Simulation summary

## orthorhombic Ca₂Ag₅Zn₅ (Pmmm)
DFT (r2SCAN) results
nearest neighbours (Zn–Zn): 2.65 Å
nearest neighbours (Ag–Zn): 2.70 Å
nearest neighbours (Ca–Ag): 3.04 Å

## orthorhombic CsRb₂IrF₆ (Pmmn)
DFT (r2SCAN) results
field gradient Vzz (Cs): -12.5 ×10²¹ V/m²
field gradient's asymmetry (Cs): 0.63
quadrupole coupling size (Cs): 1.04 MHz
highest NQR line (Cs): 0.213 MHz
field gradient Vzz (Rb): 4.26 ×10²¹ V/m²
field gradient's asymmetry (Rb): 0.39